Simulation summary

löllingite-type ruthenium diarsenide; PET-OMAD-S (machine-learned potential); B0: 149 GPa